First-principles data

Calculations on the C–Ba complex (C_O–Ba_Hf) in monoclinic hafnia [P2₁/c] (global-minimum configuration found for each charge state) with HSE (remark: not checked against measurements) yield a lowest principal value of the elastic dipole tensor for q = +2, EF = E_VBM (positive = expansive) of 16.3 eV, a second-largest principal value of the elastic dipole tensor Pij at q = +2 with the Fermi level at the valence band edge (positive sign for expansion) of 24.8 eV and a most positive principal value of the elastic dipole tensor for charge state +2, Fermi level pinned at the VBM (positive for an expansive defect) of 35.4 eV.